Computed values

Crystal & Space group & System & Theory & Calculated minimum direct energy gap [eV] \\
\hline
BaS$_{2}$ & I4/mcm & +0.5% equibiaxial strain in (001) & hybrid DFT (HSE06) & 2.661 \\
PtS$_{2}$ & R$\bar{3}$m & (0001) biaxial strain, ε$_{∥}$ = -3.6%, ε$_{⊥}$ = 0 & rev-vdW-DF2 & 0.815 \\
LiSbTe$_{2}$ & R$\bar{3}$m & - & M06-SX & 1.422 \\
Al$_{2}$NaS$_{3}$I & Cm & -0.75% equibiaxial strain in (001) & hybrid DFT (HSE06) & 3.500 \\